## carbon in Fd$\bar{3}$m, No. 227, substitutional Mg dopant ($\mathrm{Mg_{C}}$), neutral defect with 2 unpaired electrons, concentration 1 × 10²⁰ cm⁻³
HSE06 (partly with r2SCAN force constants) + T-matrix and Boltzmann transport results
remark: the same calculation in r2SCAN missed its lab check; leaves out scattering by the defect's spin or reorientation; rough, as its spin state depends on the k-points; rough, as a distortion around the defect is nearly unstable
phonon thermal conductivity at 200 K: 405 W/(m·K)
phonon thermal conductivity at 400 K: 316 W/(m·K)
phonon thermal conductivity at 600 K: 318 W/(m·K)